{"formula": "triclinic Au₂SiS₃", "sg": "P1̄", "case": "(011) slab", "xc": "r2SCAN+rVV10", "specific surface energy [J/m²]": 0.32}
{"formula": "tetragonal Ca₈Sb₄H₂IBr", "sg": "I422", "case": "(101) slab", "xc": "DFT-r2SCAN", "remark": "perhaps lowered by a distortion", "specific surface energy [J/m²]": 0.31}
{"formula": "rhombohedral ScMo₂N₃", "sg": "R32", "case": "(011̄2) slab", "xc": "DFT-r2SCAN", "specific surface energy [J/m²]": 2.64}
{"formula": "hexagonal HfTi₂WC₄", "sg": "P6₃/mmc", "case": "(101̄1) slab", "xc": "DFT-r2SCAN", "specific surface energy [J/m²]": 2.96}
{"formula": "Hf4Pt2In5", "sg": "P2/m", "case": "(100) surface", "xc": "DFT-r2SCAN", "specific surface energy [J/m²]": 1.17}
{"formula": "hexagonal YPt₂Sn", "sg": "P6₃/mmc", "case": "(101̄0) slab", "xc": "DFT-r2SCAN", "specific surface energy [J/m²]": 1.43}
{"formula": "trigonal Nb₂Ni₅Si₃P₃S₂", "sg": "P3m1", "case": "(0001) slab, spin polarisation off", "xc": "DFT-r2SCAN", "specific surface energy [J/m²]": 0.06}
{"formula": "Li10BaLa4Al4SiO20", "sg": "Cm", "case": "(10-1) surface", "xc": "DFT-r2SCAN", "specific surface energy [J/m²]": 1.24}
{"formula": "cubic Pr₄MgNi", "sg": "F4̄3m", "case": "(111) slab, alternative slab cut, spin polarization off", "xc": "DFT-r2SCAN", "specific surface energy [J/m²]": 0.96}
{"formula": "monoclinic CaLa₂ZrO₆", "sg": "P2₁", "case": "(001) slab", "xc": "DFT-r2SCAN", "specific surface energy [J/m²]": 1.01}
{"formula": "tetragonal Ag₅Bi₄Se₄S₅", "sg": "I4/mmm", "case": "(101) slab", "xc": "r2SCAN+rVV10", "remark": "perhaps lowered by a distortion", "specific surface energy [J/m²]": 0.50}
{"formula": "rhombohedral GdHg₈Zn₇PSe₈S₇", "sg": "R3m", "case": "(011̄8) slab", "xc": "r2SCAN+rVV10", "specific surface energy [J/m²]": 0.47}
{"formula": "defect chalcopyrite CdAl2S4", "sg": "I-4", "case": "(211) surface", "xc": "DFT-r2SCAN", "specific surface energy [J/m²]": 0.68}
{"formula": "AgB3O5", "sg": "Pna21", "case": "(100) surface", "xc": "DFT-r2SCAN", "specific surface energy [J/m²]": 0.85}
{"formula": "CaY2Se4", "sg": "I-42d", "case": "(211) surface", "xc": "r2SCAN+rVV10", "specific surface energy [J/m²]": 0.77}
{"formula": "BaYPd4Ge2Si2", "sg": "P4/mmm", "case": "(001) surface, another cut", "xc": "DFT-r2SCAN", "specific surface energy [J/m²]": 0.83}
{"formula": "orthorhombic Ti₆IrSnO", "sg": "Pmn2₁", "case": "(111) slab", "xc": "DFT-PBEsol", "specific surface energy [J/m²]": 2.09}
{"formula": "tetragonal Na₄HgTe₂", "sg": "P4/mmm", "case": "(112) slab", "xc": "DFT-r2SCAN", "specific surface energy [J/m²]": 0.27}
{"formula": "Sr3(SO4)F4", "sg": "Pmma", "case": "(121) surface", "xc": "DFT-r2SCAN", "specific surface energy [J/m²]": 0.53}
{"formula": "orthorhombic Pt₂₇Cu₅", "sg": "Cmmm", "case": "(111) slab", "xc": "DFT-r2SCAN", "specific surface energy [J/m²]": 2.00}
{"formula": "rhombohedral Zr₅Ta₄C₅N₄", "sg": "R3̄m", "case": "(011̄2) slab", "xc": "DFT-r2SCAN", "specific surface energy [J/m²]": 2.33}
{"formula": "MgCdS2", "sg": "Pna21", "case": "(110) surface", "xc": "r2SCAN+rVV10", "specific surface energy [J/m²]": 0.63}
{"formula": "W3TeSe5", "sg": "Cmc21", "case": "(313) surface", "xc": "r2SCAN+rVV10", "remark": "may be polar", "specific surface energy [J/m²]": 1.08}
{"formula": "MnP-type PtSi", "case": "(101) slab", "xc": "DFT-r2SCAN", "specific surface energy [J/m²]": 1.40}